Computed values

Q: What does r2SCAN give for a neutral As-on-In antisite (next to 3 As and 1 Sb) in ordered InAs0.875Sb0.125 (P-4m2) (32-site supercell)?
A: The average nearest-neighbor outward relaxation at the defect site is -0.022 Å and the largest displacement of a host atom is 0.145 Å.

Task: estimate the r2SCAN result for a Sc substitutional on Zr (site 1 of 2) in a sheet of Zr4SnSe10 (with 6.25% scandium).
Answer: thickness t measured between outermost atomic centres 3.483 Å, doped-site bond distance d_avg, averaged over the 6 nearest neighbours 2.717 Å and relative variation of the area per atom -0.452 %

Task: estimate the optB88-vdW result for a neutral vacant Ca site (6-fold site) in Ca2Zn2As3 (P-1) (28-atom supercell, elemental reference states) (remark: doubtful: it includes the strain energy of another functional's geometry).
Answer: E_form 3.55 eV

Task: estimate the r2SCAN result for W substituting for Sc (12-fold site) in Sc5Pd4Si6 (C2/m) (1 in 10).
Answer: DOS near EF (about ±0.4 eV) 0.383 states/eV per atom

Task: estimate the r2SCAN+rVV10 result for RhNi2Te6(10-10) (P-31m) (17.5 Å thin film).
Answer: workfunction 5.06 eV

Q: What does WC give for a Nb substitutional on W in Co2WSi3 (P-4m2) (site fraction 1/4)?
A: The theoretical energy gap between occupied and unoccupied states is 0.000 eV.

Task: estimate the HSE06 result for ordered Hg0.2Zn0.8Te(100) (Imm2) (6.5 Å thin film).
Answer: E_vac − E_CBM 3.35 eV

Q: What does PBEsol give for K2AgAuSe2 (Amm2)?
A: The cell volume per atom is 26.7 Å³ per atom.